Computed values

cubic ZnPdZrMg (space group F-43m, #216) / TM (remark: doubtful: it includes the strain energy of another functional's geometry) / energy of formation: -0.45 eV per atom
rhombohedral Ga8Pt6Ge (space group R-3, #148) / PET-OMAD-S (machine-learned potential) / energy of formation: -0.56 eV per atom
monoclinic Mo2Ti3WC6 (space group C2/m, #12) / PET-OMat-S (machine-learned potential) / energy of formation: -0.48 eV per atom
tetragonal Zn2Cu2Ca (space group I4/mmm, #139) / BLYP (remark: doubtful: it includes the strain energy of another functional's geometry) / energy of formation: -0.26 eV per atom
tetragonal Fe8Ir (space group I4/mmm, #139) / optPBE-vdW (remark: doubtful: it includes the strain energy of another functional's geometry) / energy of formation: 0.09 eV per atom
orthorhombic BaTeS3 (space group Pnma, #62) / hybrid DFT (HSE06) / energy of formation: -1.00 eV per atom
hexagonal PuLa3Br12 (space group P-6, #174) / BEEF-vdW (remark: doubtful: it includes the strain energy of another functional's geometry) / energy of formation: -2.10 eV per atom
monoclinic Sb5Se5S2 (space group C2/m, #12) / DFT-LDA (remark: doubtful: it includes the strain energy of another functional's geometry) / energy of formation: -0.22 eV per atom
trigonal AgCo3Ir2 (space group P3m1, #156) / DFT (PBEsol) / energy of formation: 0.18 eV per atom
LaNiCu2 (space group P-1) / DFT-LDA (remark: doubtful: it includes the strain energy of another functional's geometry) / energy of formation: -0.18 eV per atom
Pd2AsTe (space group P21/c) / vdW-DF-cx (remark: doubtful: it includes the strain energy of another functional's geometry) / energy of formation: -0.31 eV per atom
triclinic Hf2AgLi3Ba4S10 (space group P1, #1) / PET-OMat-S+D3(BJ) (machine-learned potential) / energy of formation: -1.77 eV per atom